With BEEF-vdW, we obtain for a Bi atom occupying a Ge lattice site (site 1 of 3) in tetragonal ordered Zr₀.₅Ti₀.₅NiGe₂ (space group P4mm) (substituted fraction x = 1/16) (remark: doubtful: it includes the strain energy of another functional's geometry) a substitution energy of 1.53 eV.
With DFT (r2SCAN), we obtain for a Ge atom occupying an In lattice site (site 1 of 3) in orthorhombic ordered Sc₀.₂In₀.₆Ga₀.₂N (space group Imm2) (substituted fraction x = 1/15) a substitution energy of -0.08 eV.
With DFT (r2SCAN), we obtain for a Zn atom occupying an In lattice site (site 1 of 4) in monoclinic In₄NPAs₂ (space group Pm) (substituted fraction x = 1/16) a substitution energy of 0.47 eV.
With DFT-PBEsol, we obtain for Se substituting for N (site 1 of 5) in Ga8N5P3 (space group P3m1) (1 in 15) a substitution energy of 0.61 eV.
With MS-B86bl, we obtain for a Cr atom occupying a vanadium lattice site (9-fold site) in tetragonal V₃Al (space group P4/mmm) (substituted fraction x = 1/24) (remark: doubtful: it includes the strain energy of another functional's geometry) a substitution energy of 0.53 eV.
With MACE-MPA-0 (machine-learned potential), we obtain for an O atom occupying a N lattice site in tetragonal Hf₄CN (space group I4₁md) (substituted fraction x = 1/6) a substitution energy of -1.75 eV.
With DFT-PBEsol, we obtain for a Se atom occupying an I lattice site (site 1 of 2) in orthorhombic CsCrI₃ (space group Pbcn) (substituted fraction x = 1/24) a substitution energy of 0.33 eV.
Calculations on a Cd atom occupying a Ga lattice site in tetragonal Zr₅Co₂Ga (space group I4/mcm) (substituted fraction x = 1/4) with r²SCAN+SOC yield a substitution energy of 1.38 eV.
Calculations on a Ni atom occupying a Cu lattice site in tetragonal CsCu₄S₃ (space group P4/mmm) (substituted fraction x = 1/16) with DFT (r2SCAN) yield a substitution energy of 0.02 eV.
Calculations on a Ga atom occupying an In lattice site (12-fold site) in tetragonal CaZnIn₅ (space group P4/mmm) (substituted fraction x = 1/20) with hybrid DFT (HSE06) yield a substitution energy of 0.25 eV.
Calculations on a Pb atom occupying an Al lattice site in cubic Sc₆Al₂N (space group Fm3̄m) (substituted fraction x = 1/8) with DFT (r2SCAN) yield a substitution energy of -0.31 eV.
With optB88-vdW, we obtain for a Zn atom occupying an Al lattice site in cubic NiAl₂O₄ (space group Fd3̄m) (substituted fraction x = 1/16) (remark: doubtful: it includes the strain energy of another functional's geometry) a substitution energy of 4.33 eV.
Calculations on a Si atom occupying a P lattice site (3-fold site) in monoclinic CsCdInP₂ (space group C2/m) (substituted fraction x = 1/12) with DFT (LDA) (remark: doubtful: it includes the strain energy of another functional's geometry) yield a substitution energy of 1.68 eV.
With MS0, we obtain for a Hf atom occupying a Mo lattice site in wolframite-type MgMoO₄ (space group P2/c) (substituted fraction x = 1/4) (remark: doubtful: it includes the strain energy of another functional's geometry) a substitution energy of -0.40 eV.
Calculations on S substituting for C in Ta3Al2C (space group P4132) (1 in 4) with DFT (r2SCAN) yield a substitution energy of 0.69 eV.
Calculations on a Cr atom occupying a Mn lattice site in rhombohedral Na₂MnTeO₆ (space group R3) (substituted fraction x = 1/4) with DFT (r2SCAN) (remark: doubtful: the run may have ended in a false, metastable or unconverged electronic or spin state) yield a substitution energy of 0.13 eV.
Calculations on a Nb atom occupying a Sc lattice site in tetragonal ScTiCo₂ (space group P4/mmm) (substituted fraction x = 1/8) with PET-OMat-S (machine-learned potential) yield a substitution energy of 0.82 eV.
With DFT-PBEsol, we obtain for an I atom occupying a Te lattice site in orthorhombic Sc₇Te (space group Cmcm) (substituted fraction x = 1/4) (remark: doubtful: it relaxed to a cell whose proportions differ from the given one's by over 8%) a substitution energy of 0.78 eV.
Calculations on Zn substituting for Cu (site 1 of 2) in Cu3SbS4 (space group Pmn21) (1 in 12) with DFT (r2SCAN) yield a substitution energy of -0.52 eV.
Calculations on a P atom occupying a N lattice site (site 2 of 2) in hexagonal Zr₄InN₃ (space group P6₃/mmc) (substituted fraction x = 1/18) with DFT (LDA) (remark: doubtful: it includes the strain energy of another functional's geometry) yield a substitution energy of 3.08 eV.
Calculations on a Cu atom occupying an Ag lattice site (site 3 of 3) in tetragonal ZrAg₅ (space group P4/mmm) (substituted fraction x = 1/20) with MACE-MPA-0 (machine-learned potential) yield a substitution energy of 0.15 eV.
With SevenNet-l3i5 (machine-learned potential), we obtain for a Cl atom occupying a B lattice site in AlB2-type YB₂ (substituted fraction x = 1/16) a substitution energy of 0.29 eV.
Calculations on an In atom occupying a Zn lattice site (6-fold site) in cubic Ti₃Zn₃N (space group Fd3̄m) (substituted fraction x = 1/12) with SevenNet-l3i5 (machine-learned potential) yield a substitution energy of 0.70 eV.
With r²SCAN-L, we obtain for a Mg atom occupying an Ag lattice site in orthorhombic AgTaS₃ (space group Cmcm) (substituted fraction x = 1/6) (remark: doubtful: it includes the strain energy of another functional's geometry) a substitution energy of -1.53 eV.